With LAK with a full core hole on r²SCAN geometries, we obtain for an O atom (neighbours Ga at 1.87 Å (which has 5 O), Zn at 1.97 Å (4 O), In at 2.11 Å (6 O); 3.07 Å from the defect) at an O vacancy (charge 0; the missing O was bonded to 1 In, 1 Ga and 1 Zn; nearest metals In at 1.4 Å, Zn at 1.9 Å, Zn at 2.7 Å, Ga at 3.1 Å and In at 3.4 Å) in a-InGaZnO (In:Ga:Zn = 4:2:3) (1 eV smearing, energy calibration from the experimental ZnO peak position) (remark: not checked against measurements; a learned potential made the glass) an O K-edge XAS peak cross-section (1st of 3 peaks) of 1.16 Mb, an O K-edge XAS intensity at the top of peak 2 of 3 (as a cross section) of 0.76 Mb and a σ_abs at the 3rd of 3 O K-edge peaks of 0.76 Mb.
Calculations on the first intermediate of Si–Ge bond scission in SiH(GeH3)(SiH3)-GeH3 (SiGe cluster model) by aqueous OH⁻ (3 further explicit waters, etchant at 1 mol/L, associative path; at this point: adduct) with ωB97M-V/SMD//B3LYP-D4 yield a WBI of the Si–Ge bond to the leaving group of 0.43, an IAO charge on the central Si atom of 0.55 e, a leaving-germanium IAO charge of -0.20 e and a Wiberg index of the Si–O bond just formed of 0.51.